Task: estimate the DFT (PBE) result for VCsCl6 (space group C2/c).
Answer: computed least direct gap 0.99 eV

Q: What does DFT (PBE) give for cubic antiperovskite Ca3GeO (space group Pm-3m)?
A: The net moment is 0.00 μB per atom.

Task: estimate the hybrid DFT (HSE06) result for ordered GaSb0.5As0.5 (space group Pmc2_1).
Answer: computed band gap 0.70 eV
Experimentally, GaSb0.5As0.5 (alloy, F-43m) has a band gap of 0.81 eV.

Task: estimate the DFT (PBEsol) result for CuCaO2 (space group Cmcm).
Answer: net moment 0.00 μB per atom

Task: estimate the r2SCAN+D4 result for CuBr (space group P-43m).
Answer: net moment 0.00 μB per atom

Q: What does DFT (r2SCAN) give for Al3Pt2La (space group P6/mmm)?
A: The energy of formation is -1.05 eV per atom.

Task: estimate the r2SCAN+U result for V2MnRb2O7 (space group P4_2/mnm).
Answer: net moment 0.00 μB per atom

Task: estimate the hybrid DFT (HSE06) result for CdBiO2Cl (space group P2_1/m).
Answer: computed band gap 4.17 eV

Task: estimate the DFT (r2SCAN) result for Au2Eu3 (space group R-3).
Answer: largest atomic moment 6.92 μB, magnetisation 1.74 T, size of the spin polarisation at Fermi level 63 % and lead of parallel spins over the best other order 12 meV per magnetic atom

Q: What does DFT (r2SCAN) give for SnIn2ZnN4 (space group I-42m)?
A: The net moment is 0.00 μB per atom.

Q: What does r2SCAN+rVV10 give for BiAuCa2 (space group Amm2)?
A: The computed band gap is 0.00 eV.

Task: estimate the r2SCAN+rVV10 result for BiGd3O4I4 (space group Amm2).
Answer: energy of formation -2.52 eV per atom